{"compound": "rhombohedral As2SSe2", "space_group": "R-3m, no. 166", "system": "(0001)-plane biaxial strain: -1.5%", "method": "HSE06+D3(BJ)", "calculated smallest direct gap [eV]": 0.779, "strain energy E_s [meV/atom]": 4.812, "half-trace of the in-plane stress tensor (compression negative) [GPa]": -2.498}
{"compound": "monoclinic ZnSn2C3N6", "space_group": "C2/m, no. 12", "system": "at a pressure of 16 GPa", "method": "PET-MAD-S 1.6 (machine-learned potential)", "lowest ω_opt(Γ) (< 0 if imaginary) [cm^-1]": -169.6}
{"compound": "monoclinic Zn3STe2", "space_group": "Cc, no. 9", "method": "r2SCAN meta-GGA", "mean clamped-ion dielectric constant": 7.180, "static refractive index n(0) averaged over directions": 2.680}
{"compound": "LaLuZrGa2", "space_group": "F222", "method": "HSE06 hybrid DFT", "DOS near E_F (about ±0.4 eV) [states/eV per atom]": 0.787, "E_mix (ref. LaLu2Ga2 and LaZr2Ga2, both I4/mmm) [meV/atom]": 48.73}
{"compound": "tetragonal YCoZnAl2", "space_group": "I4mm, no. 107", "method": "DFT (PBEsol)", "remark": "without LO-TO splitting", "ω_max(Γ) [cm^-1]": 346}
{"compound": "orthorhombic indium sesquioxide (In2O3)", "space_group": "Pbcn, no. 60", "system": "+1.5% [010] uniaxial strain, lateral dimensions fixed", "method": "sX-LDA", "calculated smallest direct gap [eV]": 2.155, "experimental value": "unstrained In2O3 (Ia-3): band gap = 2.6 eV"}
{"compound": "SrCaAuAg", "space_group": "F-43m", "method": "DFT (PBEsol)", "volume per atom [Å^3/atom]": 25.4}
{"compound": "tetragonal Ba2OTe", "space_group": "P4/nmm, no. 129", "system": "in the Sr2OTe lattice", "method": "r2SCAN meta-GGA", "lowest ω_opt(Γ) (< 0 if imaginary) [cm^-1]": 35.28}
{"compound": "orthorhombic VRh", "space_group": "Cmmm, no. 65", "method": "HISS", "DOS near E_F (about ±0.2 eV) [states/eV per atom]": 0.172, "⟨v_F⟩ [10⁵ m/s]": 4.055}
{"compound": "Cu2ZnTiS4", "space_group": "I-42m", "method": "HSE06 hybrid DFT", "formation energy [eV atom⁻¹]": -0.90}
{"compound": "SrPt4Ag", "space_group": "F-43m", "method": "DFT (PBEsol)", "electron-phonon resistivity at 300 K [μΩ-cm]": 27.9}
{"compound": "rhombohedral Li3MoS3F3", "space_group": "R3, no. 146", "method": "r2SCAN meta-GGA", "volume per atom [Å^3/atom]": 15.3}
{"compound": "YWN3", "space_group": "R3c", "method": "DFT (PBEsol)", "remark": "without LO-TO splitting", "ω_max(Γ) [cm^-1]": 973}
{"compound": "double perovskite Ba2YSbO6", "method": "HSE06 hybrid DFT", "calculated smallest direct gap [eV]": 5.676}
{"compound": "MgFeO2", "space_group": "I41/amd", "method": "r2SCAN meta-GGA", "remark": "doubtful: the run may have ended in a false, metastable or unconverged electronic or spin state", "DOS near E_F (about ±0.2 eV) [states/eV per atom]": 0.338, "spin polarization P close to the Fermi level [%]": -100}
{"compound": "tetragonal Cd5S2Te3", "space_group": "I-4m2, no. 119", "method": "MACE-MPA-0 (machine-learned potential)", "G_H [GPa]": 13.27, "Young's modulus (Voigt–Reuss–Hill average) [GPa]": 35.87, "C11 [GPa]": 63.34, "C12 [GPa]": 22.23, "C13 [GPa]": 35.43, "C33 [GPa]": 48.82}